Compound  Space group  Case  Functional  Theoretical largest spacing between adjacent energy levels near the Fermi level [eV]  Theoretical HOMO-LUMO gap [eV]
ScInN2  R-3m  Ti substituting for In, 1 in 8  DFT (PBEsol)  0.993  0.000
W$_{4}$S$_{7}$Se  P3m1, trigonal  neutral sulfur monovacancy (site 5 of 7), 48-atom simulation cell  HSE06@PBE  0.971  0.971
Zr$_{3}$Sn$_{3}$N$_{8}$  R$\bar{3}$m, rhombohedral  -  DFT (PBEsol)  1.753  1.753
Ga$_{3}$Al$_{3}$P$_{2}$As$_{4}$  P3m1, trigonal  -  r²SCAN0  2.754  2.754